Calculated properties

crystal; symmetry; case; method; calculated band gap [eV]
monoclinic Pb4Sn2S3Se3; Cm, monoclinic; -; r2SCANh+SOC; 0.51
tetragonal LiCd2AlSe4 (lithium cadmium aluminum selenide); I-4, tetragonal; -; HSE; 2.64
rhombohedral HfSn3S7Se; R3m, rhombohedral; (0001) in-plane biaxial strain of -0.8%; HSE; 1.48
monoclinic TaPt3Se8 (tantalum platinum selenide); C2/m, monoclinic; +1.6% strain applied along the [001] axis; HSE03; 0.00
monoclinic Y2CoFeCSi2; Cm, monoclinic; -; LDA; 0.00
CrHfF6; I4/mmm; spins alternating (001) planes; HSEsol; 3.66
Zr2Ti2BiSb; I4mm; -; LDA; 0.00
KAg3ZnC6N6; P312; -; HSE; 3.86